Simulation summary

[r2SCAN+rVV10] Ba2GaSnP [P21/m], at 600 K: lattice thermal conductivity = 1.1 W/(m K), isotopically pure lattice thermal conductivity = 1.1 W/(m K), lattice thermal conductivity in 100 nm grains = 0.90 W/(m K), lattice thermal diffusivity = 0.94 mm²/s, isochoric heat capacity = 1.19 MJ/(m³ K), heat capacity weighted anharmonic linewidth percent of frequency = 3.4